Calculated properties

crystal  symmetry  case  functional  remark  ΔEf [eV]
Ge1 Pt1 Rh1  F-43m, No. 216  neutral rhodium-on-germanium antisite (Rh(Ge)), 24-atom cell, μi = μi(pure element)  PET-OMat-S (machine-learned potential)  -  3.3
Al2 As1 In2 P3  P3m1, No. 156  neutral aluminum vacancy (V(Al)) (next to 1 As and 3 P), 32-atom cell, μi = μi(pure element)  DFT-r2SCAN  -  4.9
Al5 Co6 Nb1  Cmmm, No. 65  neutral niobium-on-aluminum antisite (Nb(Al)) (site 3 of 3), 36-atom cell, μi = μi(pure element)  DFT-PBEsol  -  0.9
Nb3 Ni1  Pm-3n, No. 223  neutral niobium vacancy (V(Nb)), 32-atom supercell, Ni-rich conditions  BEEF-vdW  doubtful: it includes the strain energy of another functional's geometry  2.2